DFT results

Q: What does r²SCAN+rVV10 give for a polar o-phase (Pca21) HfO<sub>2</sub> (001) film with 6 layers of metal ions and vacuum on both sides (polar axis along c, 1×2 supercell (52 Å²) with 2 OH⁻ adsorbed on the positive surface and 2 H⁺ on the negative surface, 2 Sm substituting for Hf and 1 oxygen vacancy, dopants in the outermost cation layer of the positive polar surface) (remark: not checked against measurements; includes a lasting rearrangement of the host)?
A: The mean Sm ECoN is 6.05, the mean samarium bond length ⟨d⟩ is 2.375 Å, the average net Bader charge per Sm atom is 2.17 e, the Sm–Sm NN distance is 3.59 Å, the smallest separation between samarium and a vacant oxygen site is 2.36 Å and the mean change of the bond vectors well away from the dopants is 0.02 Å.